{"compound": "monoclinic La₂RhGa(010) surface", "space_group": "P2₁/m, #11", "system": "7.8 Å film", "method": "PBEsol", "near-Fermi-level density of states (DOS, window half-width ≈ 0.2 eV) [states/eV per atom]": 0.955}
{"compound": "K2LaRuO6", "space_group": "Fm-3m", "system": "neutral K vacancy, 30-atom cell, from the pure elements", "method": "r2SCAN", "E_f [eV]": 4.12}
{"compound": "Ti3InO", "space_group": "Cmcm", "method": "r2SCAN", "cell parameter a [Å]": 3.060, "cell length b [Å]": 11.09, "lattice constant c [Å]": 8.801, "mass density [g/cc]": 6.102, "nearest-neighbor distance averaged over all atoms [Å]": 2.231, "average distance between In and its 11 nearest neighbours [Å]": 2.926}
{"compound": "HfGeO4", "space_group": "C2/c", "system": "Ta substituting for Hf, 1 in 4", "method": "r2SCAN", "cell parameter a [Å]": 6.856, "cell length b [Å]": 10.39, "lattice constant c [Å]": 4.849, "average bond length at the dopant site (8 nearest neighbors) [Å]": 2.167, "ΔV/V (per-atom volumes) [%]": -0.607}
{"compound": "orthorhombic Ga₃N₂P(100) surface", "space_group": "Imm2, #44", "system": "6.8 Å film", "method": "PBEsol", "calculated bandgap [eV]": 1.55}
{"compound": "hexagonal CaPtSn(10-10) surface", "space_group": "P-62m, #189", "system": "6.4 Å film", "method": "HSE12s", "work function Φ [eV]": 2.67}
{"compound": "L12 ScRh₃(311) surface", "system": "5.8 Å film", "method": "r2SCAN+rVV10", "γ_surf [J m⁻²]": 2.68}
{"compound": "trigonal Ta₂Mo₂CN", "space_group": "P-3m1, #164", "system": "B_{C}, 1 in 4", "method": "AM05", "near-Fermi-level density of states (DOS, window half-width ≈ 0.4 eV) [states/eV per atom]": 0.547}
{"compound": "monoclinic WReS₃Se", "space_group": "Cm, #8", "system": "nanosheet, 3 layers", "method": "HSE06+D3(BJ)", "near-Fermi-level density of states (DOS, window half-width ≈ 0.2 eV) [states/eV per atom]": 0.342}
{"compound": "alpha-magnesium sesquicarbide", "system": "Ga_{Mg}, 1 in 12", "method": "PET-OMat-S (machine-learned potential)", "energy of substitution [eV]": 1.54}
{"compound": "tetragonal Sr₂IrNiO₆", "space_group": "I4/m, #87", "system": "Lu_{Sr}, 1 in 8", "method": "r2SCAN", "remark": "doubtful", "calculated energy gap between occupied and unoccupied states [eV]": 0.000}
{"compound": "trigonal LuPdAs", "space_group": "P31m, #157", "system": "neutral Pdᵢ, 27-atom cell, from the pure elements", "method": "PBEsol", "E_f [eV]": 2.73}
{"compound": "orthorhombic WMoS₃Se", "space_group": "Pmc2₁, #26", "system": "nanosheet, 1 layer", "method": "HSE06+BSE", "E_b (lowest direct exciton) [eV]": 0.524, "E_opt (first bright exciton) [eV]": 1.768}
{"compound": "trigonal CV₂", "space_group": "P-3m1, #164", "system": "O_{C}, 1 in 9", "method": "HSE06", "near-Fermi-level density of states (DOS, window half-width ≈ 0.4 eV) [states/eV per atom]": 0.394}
{"compound": "bowieite (rhodium(III) sulfide)", "system": "(010) surface plane, 6.0 Å film", "method": "HISS", "VBM depth below vacuum [eV]": 6.21}
{"compound": "orthorhombic Ga₂Al₂As₃Sb", "space_group": "Cmm2, #35", "system": "neutral Va_{As} (site 2 of 2), 32-atom cell", "method": "TASK", "calculated largest energy gap near the Fermi level [eV]": 0.796, "calculated energy gap between occupied and unoccupied states [eV]": 0.000}